Within MACE-MPA-0 (machine-learned potential), Zr6AuAg (space group Pm-3) (remark: without LO-TO splitting) is found to have an ω_max(Γ) of 177 1/cm.
Zr2CN4 (space group P-3m1, #164) was studied in DFT-r2SCAN (remark: without LO-TO splitting), where its ω_max(Γ) equals 2136 1/cm.
Cu3Ag (space group I4/mmm) was studied in HSE12 (remark: without LO-TO splitting), where its ω_max(Γ) equals 205 1/cm.
SrPb5Te6 (space group C2/m, #12) (under 4.5 GPa pressure) was studied in DFT-r2SCAN (remark: without LO-TO splitting), where its ω_max(Γ) equals 147 1/cm.
Zr2NbCo2 (space group Immm, #71) ((001) biaxial strain, ε = +3.6%) was studied in MACE-MPA-0 (machine-learned potential) (remark: without LO-TO splitting), where its ω_max(Γ) equals 203 1/cm.
Within DFT-r2SCAN, La3SbTe2 (space group Immm, #71) (remark: without LO-TO splitting) is found to have an ω_max(Γ) of 149 1/cm.
Within rVV10, tetragonal CHN (space group I4mm) (remark: without LO-TO splitting) is found to have an ω_max(Γ) of 3110 1/cm.
Within PET-OMat-S (machine-learned potential), Ga7As5Sb2 (space group I-4m2, #119) (remark: without LO-TO splitting) is found to have an ω_max(Γ) of 253 1/cm.
MoAs2 (space group C2/m) was studied in DFT-PBEsol (remark: without LO-TO splitting), where its ω_max(Γ) equals 307 1/cm.
Within DFT-PBEsol, Rh3Ag2Sb (space group P-3m1) (+2.4% biaxial strain in the (0001) plane, other dimensions held) (remark: without LO-TO splitting) is found to have an ω_max(Γ) of 208 1/cm.
Within PET-OMAD-S (machine-learned potential), SrLaAu2P2 (space group P-3m1, #164) (-3.6% uniaxial deformation along [11-20]) (remark: without LO-TO splitting) is found to have an ω_max(Γ) of 281 1/cm.
ScNi4Cu (space group F-43m) (at 6 GPa) was studied in MACE-MPA-0 (machine-learned potential) (remark: without LO-TO splitting), where its ω_max(Γ) equals 366 1/cm.